compound, space group, theory, Δn, RI, observed
SrCa3La2Sb2O12, P1, "r2SCANh, of the electrons alone, at long wavelengths", 0.025, 1.911, -
gamma-Bi2WO6, -, "r2SCANh, of the electrons alone, at long wavelengths", 0.047, 2.318, -
chalcopyrite CdSnP2, I-42d, "r2SCANh, of the electrons alone, at long wavelengths", 0.038, 3.125, "refractive index 3.1 (chalcopyrite, at 1600 nm)"
NaYMnWO6, P21, "HSE06, on the structure from r2SCAN+U, of the electrons alone, at long wavelengths", 0.074, 2.064, -
ZnHfN2, P3m1, "r2SCANh, of the electrons alone, at long wavelengths", 0.233, 2.642, -
CuGaSnSe4, I-4, "r2SCAN, of the electrons alone, at long wavelengths", 0.072, 3.002, -
Sc6WO12, R-3, "r2SCAN, of the electrons alone, at long wavelengths", 0.051, 2.194, -
NiAs-type BaO, P63/mmc, "r2SCAN0, of the electrons alone, at long wavelengths", 0.034, 1.930, "BaO (halite type, Fm-3m): refractive index 1.958 (at 589 nm)"
Li3TbTe3, R-3, "r2SCAN, of the electrons alone, at long wavelengths", 0.004, 2.432, -
Ca2WO5, P21/c, "HSE06, of the electrons alone, at long wavelengths", 0.034, 1.977, -
Ag2HgSiTe2Se2, C2, "r2SCANh, of the electrons alone, at long wavelengths", 0.026, 2.894, -
Ca3Ge2As4, P21/c, "r2SCAN, of the electrons alone, at long wavelengths", 0.216, 3.220, -
defect chalcopyrite HgGa2Te4, -, "r2SCANh, of the electrons alone, at long wavelengths", 0.029, 3.016, -
zinc-blende GaAs, F-43m, "r2SCANh, of the electrons alone, at long wavelengths", 0.000, 3.281, refractive index 3.3 (below the gap)
LiBeAs, F-43m, "r2SCANh, of the electrons alone, at long wavelengths", 0.000, 2.799, -
scheelite-type CaMoO4, I41/a, "r2SCANh, of the electrons alone, at long wavelengths", 0.001, 1.900, "size of the birefringence 0.011 (powellite, at 589 nm), refractive index 1.97 (powellite, at 589 nm, single listed index)"